DFT results

Q: What does PBEsol give for Fr4BiAsN4 in Fmm2?
A: The formation energy per atom is -0.02 eV atom⁻¹.

Q: What does PET-OMat-S (machine-learned potential) give for InNi2 in Fd-3m?
A: The formation energy per atom is -0.04 eV atom⁻¹.